Simulation summary

Formula, Symmetry, Theory, Result
LaCu2GaSi, I4mm, r2SCAN, "electrons per atom (filled shells, Ga 4s) 1.2; band centre from the Fermi level (filled shells, Ga 4s) -6.56 eV; electrons per atom (filled shells, Ga 4p) 2.5; band centre from the Fermi level (filled shells, Ga 4p) -2.68 eV; electrons per atom (filled shells, Si 3p) 3.2; band centre from the Fermi level (filled shells, Si 3p) -2.98 eV"
In2AlSbSe6, "C2/c, #15", r²SCAN+rVV10, "electrons per atom (filled shells, Sb 5p) 2.4; electrons per atom (filled shells, Se 4p) 4.5; band centre from the valence band top (filled shells, Se 4p) -2.37 eV"
Li3CaCoN3, "R-3, #148", r2SCAN, "electrons per atom (filled shells, Co 3d) 7.1; band centre from the Fermi level (filled shells, Co 3d) -4.33 eV; electrons per atom (filled shells, N 2p) 4.6; band centre from the Fermi level (filled shells, N 2p) -2.87 eV"
FeIr2Pt, "P2/m, #10", r2SCAN, "electrons per atom (filled shells, Fe 3d) 6.5; band centre from the Fermi level (filled shells, Fe 3d) -3.72 eV; electrons per atom (filled shells, Ir 5d) 7.9; band centre from the Fermi level (filled shells, Ir 5d) -3.52 eV; electrons per atom (filled shells, Pt 5d) 8.9; band centre from the Fermi level (filled shells, Pt 5d) -4.28 eV"